{"formula": "HfTaTe", "sg": "P4/nmm, No. 129", "xc": "r2SCAN+rVV10", "bulk modulus B [GPa]": 64}
{"formula": "Tl4Ti3S14", "sg": "C2/c", "xc": "r2SCAN+rVV10", "calculated band gap E_g [eV]": 1.35}
{"formula": "(102)-oriented Au2CaGe2 surface", "sg": "I4/mmm, No. 139", "xc": "r²SCAN", "surface energy γ [J/m^2]": 0.67}
{"formula": "LuZrGa4", "sg": "I-4m2", "xc": "r²SCAN", "net spin moment [μB/atom]": 0.00}
{"formula": "(100)-oriented Co3Ni3Ti2 surface", "sg": "Pmmm, No. 47", "xc": "r²SCAN", "surface energy γ [J/m^2]": 2.66}
{"formula": "AlBe3CuO5", "sg": "R3m, No. 160", "xc": "r²SCAN", "shear modulus μ [GPa]": 126, "E-modulus [GPa]": 314}
{"formula": "Sr2Fe2O5", "sg": "Ima2", "xc": "r2SCAN+U", "maximum magnetic moment on an individual atom [Bohr magnetons]": 3.89, "spontaneous magnetization [T]": 0.00, "lowest energy among non-FM spin configurations, referenced to FM [meV per magnetic atom]": -238.4, "measured": "Sr2Fe2O5 (Pnma): ordered moment = 4.5 μB (for Fe, 77 K)"}
{"formula": "CaTcSiO5", "sg": "C2/c", "xc": "HSE", "calculated E_g (direct) [eV]": 3.07}
{"formula": "(110)-oriented Ba2Bi surface", "sg": "I4/mmm, No. 139", "xc": "r2SCAN+rVV10", "remark": "perhaps lowered by a distortion", "surface energy γ [J/m^2]": 0.45}
{"formula": "Cs8I8O48Sn7Te", "sg": "C2, No. 5", "xc": "r²SCAN", "ρ_calc [g/cc]": 4.71, "decomposition energy ΔE_d (compound minus competing phases) [meV atom⁻¹]": 64, "E_coh [eV per atom]": 3.57}
{"formula": "ScNi2", "sg": "Fd-3m", "xc": "r²SCAN", "transport spin polarisation P_t (negative for minority spin) [%]": 0.00, "smallest principal plasma frequency [eV]": 3.40, "plasma frequency maximized over polarization directions [eV]": 3.40, "resistivity–mean free path product [10⁻¹⁶ Ω m²]": 14.2, "product of bulk resistivity and mean free path along the most favourable axis [10⁻¹⁶ Ω m²]": 14.2, "ρλ along the worst axis [10⁻¹⁶ Ω m²]": 14.2}
{"formula": "dititanium monoxide (Ti2O)", "sg": "Pnnm, No. 58", "case": "no spin", "xc": "r²SCAN", "E_f [eV per atom]": -1.98}
{"formula": "(NH4)3RbSn4Cl12", "sg": "P1", "xc": "r2SCAN+rVV10", "E_f [eV per atom]": -0.99}
{"formula": "Be13Sb", "sg": "Fm-3c, No. 226", "xc": "r²SCAN", "bulk modulus B [GPa]": 102}
{"formula": "Cu2MoO8W", "sg": "P-1, No. 2", "xc": "r²SCAN", "bulk modulus B [GPa]": 111}
{"formula": "trirutile LiO6TaW", "xc": "r²SCAN", "cell volume per atom [Å^3/atom]": 11.3}